Simulation summary

According to AM05+SOC, beta-TaRu (at 1.5 gigapascals) has a density of states within about 0.2 eV of the Fermi level of 1.512 states/eV per atom and a mean Fermi velocity of 3.403 10⁵ m/s.
At the PBEsol level, IrRuZnGa in F-43m ((110) biaxial strain, ε = -1%) shows a density of states within about 0.2 eV of the Fermi level of 0.918 states/eV per atom, a mean Fermi velocity of 4.387 10⁵ m/s, an energy relative to the unstrained cell of 3.757 meV/atom and a mean in-plane stress, positive in tension of -4.387 GPa.